Simulation summary

low-density amorphous structure of InGaZnO4 at 5.53 grams per cubic centimetre, O atom (bonded to 1 In, 1 Ga and 1 Zn; 3.64 Å from the defect) at an O vacancy (charge 0; the missing O was bonded to 3 In; nearest metals In at 1.8 Å, In at 2.3 Å, In at 2.3 Å, Ga at 3.6 Å and Zn at 3.6 Å) by LAK on r²SCAN geometries (remark: such values missed their lab check; a learned potential made the glass) => C_Q(¹⁷O) -4.02 MHz